crystal & system & method & remark & adsorption energy before reaction (negative if bound) [eV] & reaction energy (from the separated reactants to the product) [eV] \\
\hline
Si(001) 2x1 (rest of the surface covered with Cl) & reaction Si3H8(g) → SiH(SiH3)2* + H* (dissociative adsorption) at the two atoms of one dimer (bare Si and bare Si), 2.36 nm² surface cell & RPBE//r2SCAN+rVV10 & not checked against measurements & 0.27 & -1.25 \\